At the LAK on r2SCAN geometries level, an O atom (bonded to 2 In and 2 Zn; 3.04 Å from the defect) at an O vacancy (charge +2; the missing O was bonded to 3 In; nearest metals In at 2.3 Å, In at 2.6 Å, In at 2.6 Å, Zn at 2.9 Å and In at 2.9 Å) in amorphous In-Ga-Zn oxide (In:Ga:Zn = 5:1:3) (remark: such values missed their lab check; a learned potential made the glass) shows a quadrupole coupling C_Q of ¹⁷O of 3.13 MHz. According to RPBE ΔSCF on r2SCAN+rVV10 geometries, a C atom (bonded to 3 C and Ru; one of 3 alike) of intact adsorbed (2,4-dimethylpentadienyl)(ethylcyclopentadienyl)ruthenium on Ru(0001) slab with an ordered (2×2) overlayer of O adatoms in threefold hcp positions (¼ monolayer) (adsorbate coverage of 0.99 per nm²) (remark: not checked against measurements) has a core-level C 1s binding-energy shift (relative to C bonded to 3 C and Ru in gaseous Ru(EtCp)(dmpd), 1.42, 1.43, 1.50 and 2.23 Å from its heavy neighbours, after adding the adsorbate-free surface's work function) of 0.24 eV. According to ωB97X-D3(BJ), gaseous WH2Cl4⁺ (doublet, rearranged, cation of: tetrachlorodihydridotungsten) has a Hirshfeld charge on the W atom of 0.62 e, a Hirshfeld charge on each H atom of 0.06 e, a least positive Hirshfeld charge on one Cl atom of 0.05 e, a most positive Hirshfeld charge on one Cl atom of 0.07 e, a Hirshfeld spin population on the W atom of 0.72 and a Hirshfeld spin population on each H atom of 0.00. At the transition-state theory on HSE06-D3(BJ)//r2SCAN+rVV10 level, the reaction [C6H13S]* + HfCl4 → Cl* + [C6H13S]HfCl3 at a full inhibitor layer of hexanethiol (bound by HexSH + OH* → C6H13S* + H2O; 4.2 per nm²) on amorphous HfO2 with 6.7 OH/nm² (1.19 nm² surface unit cell, gas-phase pressure of 10 Pa) (remark: not checked against measurements; from a constrained structure, not a true saddle; in the adsorbed product the ligand only bridges to the surface; one patch of a glass that a learned potential made; other bonds change too; the separated products may be too high; the top may be a constrained point on the way into the layer; with estimated vibrations) shows a log10 of the net rate per site in s⁻¹, ignoring competing reactions (150 °C) of -1.7, a log10 of the net rate per site in s⁻¹, ignoring competing reactions (250 °C) of -1.5 and a log10 of the net rate per site in s⁻¹, ignoring competing reactions (350 °C) of -1.5.